Computed values

Within DFT-r2SCAN, ZnGaAlS4 [I-4] (at 1 GPa) is found to have a volume change of -1.861 %. Within DFT-PBEsol, Co4Rh [I4/m] (at 4 GPa) is found to have a volume change of -1.665 %. Within DFT-r2SCAN, Ga3In4As4Sb3 [R3m] (at 2 GPa) is found to have a volume change of -3.223 %. Within r2SCAN+D3(BJ), As2SSe2 [R-3m] (at 4 GPa) is found to have a volume change of -7.416 %. Ni3Pt4Cu [P4/mmm] (at 10 GPa) was studied in DFT-PBEsol, where its volume change equals -3.662 %. beta-Cr2N [P-31m] (at 4 GPa) was studied in DFT-r2SCAN, where its volume change equals -1.230 %. NbW3SSe7 [P3m1] (at 1.5 GPa) was studied in r2SCAN+D3(BJ), where its volume change equals -2.933 %. Hf4NbN4 [I4/m] (at 10 GPa) was studied in DFT-r2SCAN, where its volume change equals -3.513 %. CaPt6B2 [P6/mmm] (at 3 GPa) was studied in DFT-r2SCAN, where its volume change equals -1.589 %. Within DFT-r2SCAN, Ta2GaC MAX phase [P6_3/mmc] (at 8 GPa) is found to have a volume change of -3.452 %. Within DFT-HSE06, Cs2TaOBr5 [I4mm] (at 1.5 GPa) is found to have a volume change of -11.27 %. Nd2CuO4 [I4/mmm] (at 1.5 GPa) was studied in DFT-PBEsol, where its volume change equals -0.973 %. Ba6Ni5O15 [R32] (at 3 GPa) was studied in DFT-r2SCAN, where its volume change equals -2.594 %. Within DFT-PBEsol, SmCoSi [P4/nmm] (at 9 GPa) is found to have a volume change of -9.656 %. GePBr [P63mc] (at 1 GPa) was studied in r2SCAN+D3(BJ), where its volume change equals -3.224 %. Sc4RuCo [I422] (at 6 GPa) was studied in DFT-r2SCAN, where its volume change equals -5.491 %.